Calculated properties

Within r2SCANh, GaKMg7N16Zn15 in P3m1, no. 156 is found to have a volume of 11.3 Å³ per atom.